crystal, symmetry, system, functional, remark, result
low-cristobalite SiO2 (101) facet carrying trimethylsilyloxy groups at 2.4/nm² and OH at 2.4/nm², -, "C atom (in COS; bonded to O and S, and to C of the surface) of reacted COS (turned into C2H3OS (with CH3 from the slab, on Si)), coverage = 0.61/nm2", r2SCAN ΔSCF on r2SCAN+rVV10 geometries, "its lab check passed, but had no case like this; one of several forms of this termination; other products may be lower; less sure, as electrons probably drifted into a level that the hole pulls down", "C 1s BE (vs. E_vac of the adsorbate-free surface, one-point calibration to experiment) 292.66 eV"
gaseous Mo(PF3)3, -, name: tris(trifluorophosphine)molybdenum, G0W0@ωB97X-D3(BJ)//ωB97X-D3(BJ), not checked against measurements, "vertical ionization energy from occupied level 1 (counted from the HOMO, degenerate levels as one) 8.7 eV; vertical ionization energy from occupied level 2 (counted from the HOMO, degenerate levels as one) 8.9 eV; vertical ionization energy from occupied level 3 (counted from the HOMO, degenerate levels as one) 12.7 eV; vertical ionization energy from occupied level 4 (counted from the HOMO, degenerate levels as one) 13.5 eV; vertical ionization energy from occupied level 5 (counted from the HOMO, degenerate levels as one) 15.3 eV; vertical ionization energy from occupied level 6 (counted from the HOMO, degenerate levels as one) 15.7 eV"
rutile TiO2, -, "rhodium incorporated on the titanium sublattice, charge 0, spin 1/2, about C2h symmetry, nucleus: O with 3 Ti at 1.94 to 1.98 Å, 4.08 Å from the atom with the most spin, mean of 4 alike, the higher in isotropic coupling's size of 2 such", HSE06, -, ¹⁷O principal hyperfine coupling constant (smallest in magnitude) 0.04 MHz; ¹⁷O principal hyperfine coupling constant (middle by magnitude) 0.08 MHz; ¹⁷O A-tensor eigenvalue of largest magnitude -2.19 MHz; core contribution to the ¹⁷O Fermi contact term 0.52 MHz
the reaction Ru(chd)(CO)3* → Ru(chd)(CO)2* + CO* on Al-terminated RuAl(100) precovered with 4.3 C2H5 per nm², -, "1.61 nm² cell, chd: 1,3-cyclohexadiene", RPBE//rev-vdW-DF2, the saddle has no imaginary mode on a rigid slab; DFT didn't follow the whole path, "transition-state energy referenced to the vapor-phase reactant 3.98 eV; coverage-induced shift of the transition-state energy from its clean-surface value, both relative to the gas phase 3.06 eV"
the gas-phase silylation InF3 + SiHCl3 → In(SiCl3)F2 + HF, -, -, ωB97M-V//ωB97X-D3(BJ), -, ratio of the Eckart tunneling-corrected to the uncorrected rate constant for the highest TS at 100 °C 1.1; ratio of the Eckart tunneling-corrected to the uncorrected rate constant for the highest TS at 200 °C 1.1; ratio of the Eckart tunneling-corrected to the uncorrected rate constant for the highest TS at 300 °C 1.1; ratio of the Eckart tunneling-corrected to the uncorrected rate constant for the highest TS at 400 °C 1
reaction Al(MeCp)(CH3)2* → Al(CH3)2* + (MeCp)* on Al-terminated D023-ZrAl3(110), -, -, harmonic transition-state theory on rev-vdW-DF2, "this method missed its lab check on barriers; no saddle, as the path falls straight to the products", "log10(k_f/s⁻¹) at 200 °C 11.6; log10(k_f/s⁻¹) at 300 °C 11.8; log10(k_f/s⁻¹) at 400 °C 11.9; log10 k_b (s⁻¹ per site, unit coverages) at 300 °C 8.3; log10 of the reactive sticking probability at 300 °C 0.0"
wurtzite AlN, P63mc, "Ti on Al's site next to Zr on Al's site, charge -1, spin 1/2, about Cs symmetry, nucleus: Al with 4 N at 1.84 to 1.90 Å, 3.27 Å from the atom with the most spin, mean of 2 alike", HSE06, the ground state is unsure; the isotropic part lacks core polarization, principal ²⁷Al hyperfine coupling of smallest magnitude 14.9 MHz; aluminum-27 A-tensor principal value ranked second by magnitude 15.4 MHz; aluminum-27 A-tensor principal value with the largest magnitude 18.2 MHz
amorphous carbon-doped silicon oxide (SiCOH) with a methyl/Si molar ratio of one third (represented by Si30C10O55H30), -, "reaction Si-O + H2S → Si-SH + H-O of one molecule with one Si-O bond, attack on Si bonded to 4 O, cleaving one typical 1.62 Å bond to O that bridges 2 Si at 136°", r2SCAN+rVV10, the glass is a bond-switching model, zero-point shift in the energy of the molecular precursor state at the bond (free gas and empty glass as reference) 0.06 eV; ZPVE contribution to the reaction energy ΔE_r (w.r.t. the gas-phase reactant and guest-free glass) 0.15 eV
bare InAs(110), -, "reaction AlMe3 → AlMe2* + Me* (dissociative adsorption), 1.57 nm² cell", transition-state theory on rev-vdW-DF2//r2SCAN+rVV10, r2SCAN+rVV10 missed its lab check on barriers, "lg(r/s⁻¹) per free surface site, gas → TS, 1 Torr, 100 °C 4.8; lg(r/s⁻¹) per free surface site, gas → TS, 1 Torr, 200 °C 3.7; lg(r/s⁻¹) per free surface site, gas → TS, 1 Torr, 300 °C 3.0; lg(r/s⁻¹) per free surface site, gas → TS, 1 Torr, 400 °C 2.6; log10 k_ads→TS (k in s⁻¹) at 100 °C 5.7; log10 k_ads→TS (k in s⁻¹) at 200 °C 7.3"
amorphous gallium zinc oxide with an atomic Ga:Zn ratio of 1:5, -, "Zn atom (bonded to 4 O at 1.90 to 2.34 Å), melt-quench model no. 4, without defects", HSE06 on r2SCAN geometries, such values missed their lab check; a learned potential made the glass, ⁶⁷Zn quadrupole coupling constant (C_Q) 23.2 MHz
gas-phase reaction CH3C(CH3)NCHCH2 → CH3C(CH2)NCHCH2 + H, -, -, a collision-limit estimate on ωB97M(2)//PBE0-D3(BJ) with Lindemann falloff, not checked against measurements, "upper bound on the rate constant as log10(k/s⁻¹), 300 °C, 100 Pa N2 -16.7"
Ti-doped tetragonal ZrO2 (P42/nmc) with 12.5% of the cation sites substituted, -, "in-plane cell vectors of the polar phase's (001) plane scaled by +2% biaxial strain, own orientation of lowest energy, one special quasi-random Zr28Ti4O64 cell", HSE06 on r2SCAN+rVV10 geometries, "the same calculation in r2SCAN+rVV10 missed its lab check; the tetragonal cell is distorted, and is tetragonal only on average", energy relative to the polar orthorhombic Pca2_1 film -5.2 meV per formula unit
bare Mo(110), -, "loss peak (mostly the antisymmetric C-H stretch of CH3 bonded to Si) in the infrared difference spectrum (after less before, reacting groups only, field normal to the surface, 20 cm-1 line width) of the step Cl* + SiMe3* → SiMe3Cl (earlier: SiMe3Cl dissociates at its bond to Cl), 1.1 nm² cell", r2SCAN+rVV10, not checked against measurements; the product may have lower forms, "lost infrared intensity, normalised to one cell and quoted for a single line of matching height 3.5 km/mol"
alpha-Al2O3, R-3c, "Cl on O's site next to F on O's site, charge -1, spin 1/2, about C1 symmetry, nucleus: Al with 5 O at 1.83 to 2.14 Å, 2.48 Å from the atom with the most spin", DD-PBE0 on HSE06 geometries, this charge is never the stable one, e²qQ/h of ²⁷Al -13.4 MHz; Voronoi spin population of the atom 0.155 electrons
ordered Hf0.5Zr0.5O2, Pc, "complex formed by strontium incorporated on the hafnium sublattice and carbon incorporated on the oxygen sublattice, polar orthorhombic phase, Hf and Zr in alternate (001) planes, charge +1, spin 1/2, on the O site with 2 Hf and 2 Zr at a mean 2.19 Å, about C1 symmetry, nucleus: Hf with 6 O at 2.04 to 2.18 Å and 1 C at 2.36 Å, 2.36 Å from the atom with the most spin", DD-PBE0 on HSE06 geometries, this charge is never the stable one; the isotropic part lacks core polarization, A_iso(¹⁷⁷Hf) 4.21 MHz; ¹⁷⁷Hf anisotropic hyperfine parameter b (A∥ = a + 2b) 4.07 MHz
wurtzite GaN, P6_3mc, "complex formed by sulfur incorporated on the nitrogen sublattice and manganese incorporated on the gallium sublattice, Cs geometry, charge q = +1", RPBE at r2SCAN's lattice, -, average distance between the defect S atom and 3 neighboring Ga atoms 2.247 Å
amorphous gallium zinc oxide with an atomic Ga:Zn ratio of 1:2, -, "Zn atom (bonded to 4 O; 3.41 Å from the defect) at an O vacancy holding two H (charge +2; as one H on metal and a hydroxyl; the missing O was bonded to 1 Ga and 3 Zn; nearest metals Ga at 1.7 Å, Zn at 2.1 Å, Zn at 2.3 Å, Zn at 2.9 Å and Ga at 3.4 Å)", r²SCAN, "not checked against measurements; a learned potential made the glass; without the cell's charged background, about 0.2 eV higher per unit of positive charge; with the core hole its sign may differ", "Zn 1s binding energy shift in the initial-state approximation, relative to the Zn mean in the pristine film 0.44 eV; initial-state zinc 1s core-electron binding energy minus that of the same atom without the defect 0.09 eV"
V_O with added S near the a-SiO2/a-InGaZnO4 interface, -, "6.4 Å deep in a-InGaZnO4, measured from interface 1", HSE06, one site in one model, "total spin moment in charge state 0 0.00 μB; nearest-neighbor distance of the S atom, to Ga, charge state 0 2.286 Å; Q(S) from IAO analysis, charge state 0 -0.47 e"
added carbon atom in amorphous Ru72B28, -, "in one cell, at the highest saddle of the easiest endless path, with nearby atoms Ru 1.92, Ru 1.96, Ru 2.01, Ru 2.03, Ru 2.05 Å away, without zero-point energy", RPBE on rescaled r2SCAN geometries, not checked against measurements; for H in metallic glasses such barriers are mostly above the measured ones; a learned potential made the glass, activation energy of permeability per atom relative to diamond 1.87 eV
amorphous In-Ga-Zn oxide (In:Ga:Zn = 5:1:3), -, "O atom (bonded to 4 In; 3.23 Å from the defect) at interstitial H (charge +1; as a hydroxyl; nearest metals In at 2.5 Å, Ga at 2.5 Å, Zn at 2.9 Å, In at 2.9 Å and In at 3.1 Å)", LAK on r2SCAN geometries, such values missed their lab check; a learned potential made the glass; includes a lasting rearrangement of the glass, C_Q(¹⁷O) 2.74 MHz
uncovered (0001) face of ruthenium, -, "band of the Ru-F stretch of F bonded to Ru and W (mixed with the skeletal bend at W bonded to five F and three Ru; one mode per cell) at the reacting site after the step WF6 → WF5* + F*, 1.0 nm² supercell", rev-vdW-DF2, the product may have lower forms, mean internuclear distance r of the bonds taking part in the stretch 2.260 Å
hydrogenated amorphous carbon (a-C:H) with 36% H (modelled as C96H54), -, "reaction C=C + HCl → C(Cl)-CH of one molecule with one C=C bond, at one 1.37 Å bond picked for a low product, with the attacked C bonded to 1 H and 2 C, and the double bond's other C to 3 C at angles of 108° and 127° to the bond", r2SCAN on r2SCAN+rVV10 geometries, the same calculation in r2SCAN+rVV10 missed its lab check on reaction energies; the glass is a bond-switching model, E(product) − E(empty glass) − E(free molecule) -1.34 eV
reaction TiF4* → TiF3* + F* on Al-terminated γ-TiAl(110) precovered with 3.7 CH3CH(CH2)CH3 per nm², -, 1.37 nm² surface supercell, harmonic transition-state theory on optB88-vdW//rev-vdW-DF2, "the same calculation in rev-vdW-DF2 missed its lab check on clean surfaces' barriers; the surface itself rearranges; may include a further rebuilding of the surface; any barrier to entering the layer is left out; may be too fast, as any rise to the separated fragments isn't counted", "log10 of the reactive sticking coefficient at 300 °C, neglecting site blocking by the layer 0.0"
diamond cubic Si, Fd-3m, "In on Si's site next to interstitial Co, charge 0, spin 1, about C3v symmetry, nucleus: Si with 4 Si at 2.33 to 2.39 Å and 1 Co at 2.46 Å, 2.46 Å from the atom with the most spin, mean of 3 alike", PBEsol on HSE06 geometries, -, Voronoi spin population of the atom 0.021 electrons
hydroxylated m-HfO2(-111) slab with 2.3 singly coordinated and 2.3 bridge-bonded OH groups per nm² of surface, -, "Si atom (bonded to 2 H and N, and to 2 O of the surface) of intact adsorbed SiH3(NMe2), coverage = 0.76/nm2", HSE06 ΔSCF on r2SCAN+rVV10 geometries, not checked against measurements, core-level Si 2p3/2 binding-energy shift (relative to Si bonded to 3 H and N in gaseous SiH3(NMe2)) -0.41 eV
"1H-NbS2 monolayer, free-standing, with one top-side S point vacancy and one Sr atom", -, adatom binding site reached from the lower side, rev-vdW-DF2, -, "q_Bader(Sr) 1.52 e; Hirshfeld spin population of Sr, N↑ − N↓ 0.00 μB; total magnetization 0.0 μB; r_min(Sr–S) 2.75 Å; r_min(Sr–Nb) 3.75 Å"
hexagonal ZrB2, P6/mmm, "gold incorporated on the boron sublattice, chemical-potential range limited by precipitation of the pure elements or by vacancies forming spontaneously, without other compounds as competing phases", optB86b-vdW on r2SCAN geometries, not checked against measurements; may not be converged with the cell's size, "Au impurity formation energy in the Zr-rich limit, referenced to bulk Au 3.27 eV; Au impurity formation energy in the B-rich limit, referenced to bulk Au 4.85 eV"
Ge(111):H (1 H per top Ge), -, "etch step (*Ge)3Ge(OCH3) + H2O(g) → (*Ge)2Ge(OCH3)(OH) + *GeH (H2O breaking the Ge-Ge back bond), 1.25 nm² supercell", transition-state theory on HSE06-D3(BJ)//r2SCAN+rVV10 with a ωB97M-V cluster correction, r2SCAN+rVV10 missed its lab check on barriers, common logarithm of the rate in s⁻¹ per empty site for crossing the barrier from the gas at 1 Torr and 25 °C -29.6; common logarithm of the rate in s⁻¹ per empty site for crossing the barrier from the gas at 1 Torr and 250 °C -15.8; common logarithm of the rate in s⁻¹ per empty site for crossing the barrier from the gas at 1 Torr and 600 °C -8.4; log10 of the elementary-step rate constant in s⁻¹ from the adsorbed state at T = 25 °C -25.3; log10 of the elementary-step rate constant in s⁻¹ from the adsorbed state at T = 250 °C -9.6; log10 of the elementary-step rate constant in s⁻¹ from the adsorbed state at T = 600 °C -1.2
hexagonal WC, P-6m2, "free-standing wire, 0.97 nm across and running along [10-10],, 36 atoms per unit cell, composition W18C18, T = 300 K, transport along the wire axis", r²SCAN, "not checked against measurements; magnetic here, unlike the bulk, perhaps spuriously; functionals differ widely on its moments; another spin state competes; very sensitive to the Fermi level", conductance in the ballistic limit 1.31 G₀; ballistic Landauer conductance per cross-sectional area G/A 0.137 ×10¹⁵ S/m²; ratio of ballistic conductance per cross-sectional area to that of the bulk 0.517; σ/σ_bulk (same constant τ) 0.130; relative contribution of the majority spin channel to the total ballistic conductance 46 %
4H-SiC, -, "sulfur incorporated on the carbon sublattice, 4H polytype, charge +1, spin 1/2, on the hexagonal site of C, about Cs symmetry, nucleus: C with 4 Si at 1.84 to 1.89 Å, 1.84 Å from the atom with the most spin", DD-PBE0 on HSE06 geometries, -, isotropic ¹³C hyperfine coupling constant 35.0 MHz; anisotropic ¹³C HFC A_aniso (A∥ = A_iso + 2A_aniso) 0.75 MHz; Voronoi spin population of the atom 0.027 electrons
Ti on Hf's site near the interface of monoclinic HfO2(001) on amorphous SiO2, -, "0.8 Å into the monoclinic HfO2 from interface 2, at a site bonded to 7 O, Fermi level at the VBM of monoclinic HfO2, against hcp Ti and hcp Hf", HISS, one site in one model; a hybrid's energy for a metal is a doubtful reference; not checked against measurements, formation energy of the defect with charge q = 0 1.33 eV; formation energy of the defect with charge q = -1 6.15 eV; formation energy of the defect with charge q = -2 13.32 eV
oxygen vacancy near the interface of a HfO2/SiO2 bilayer on (001)-oriented Si0.75Ge0.25 strained to the lattice parameter of Si, -, "in amorphous SiO2, 2.5 Å from interface 1, where the upper (001) face of Si0.75Ge0.25 meets SiO2, with 2 bonds to Si", r²SCAN, one site in one model; shallow levels aren't counted, charge state stable throughout the band gap of Si0.75Ge0.25 0.00 e